Computed values

Al incorporated on the Sn sublattice (site 2 of 4) in La3Ru2Sn7 in P2/m (1 of 14 replaced) was studied in DFT (PBEsol), where its near-Fermi-level density of states (DOS, window half-width ≈ 0.4 eV) equals 0.653 states/eV per atom.
The neutral As self-interstitial in ordered AlAs0.25Sb0.75 in I-42m (32-atom supercell) was studied in hybrid DFT (HSE06), where its calculated largest eigenvalue gap in the neighborhood of the Fermi level equals 0.818 eV and its calculated electronic gap between occupied and empty levels equals 0.000 eV.
Ba6Pt2PdAu in R3 was studied in r²SCAN+rVV10, where its near-Fermi-level density of states (DOS, window half-width ≈ 0.4 eV) equals 0.587 states/eV per atom.
Within DFT (PBEsol), neutral C in an interstitial position in Pd5CuSe8 in I-4m2 (28-atom simulation cell, with respect to the elemental phases) is found to have a defect formation enthalpy ΔH_f of 3.3 eV.
the CrTi2Te4 (1 1 0) surface in C2/m (10.8-Å-thick slab) was studied in TASK, where its near-Fermi-level density of states (DOS, window half-width ≈ 0.2 eV) equals 0.361 states/eV per atom, its spin polarization around the Fermi energy equals 100 % and its maximum local spin moment equals 3.952 μB.
the La2PtCuGe4 (0 1 0) surface in Amm2 (10.9-Å-thick slab) was studied in PET-MAD-S 1.6 (machine-learned potential), where its surface energy σ equals 1.1 J m-2.
A neutral U vacancy in U2AsN2 in P-3m1 (30-atom cell) was studied in HISS, where its total spin moment per cell equals 12 μB and its maximum local spin moment equals 1.471 μB.
Al incorporated on the Ge sublattice in Ti2Ge in I4/mcm (1 of 8 replaced) was studied in hybrid DFT (HSE06), where its near-Fermi-level density of states (DOS, window half-width ≈ 0.4 eV) equals 0.409 states/eV per atom.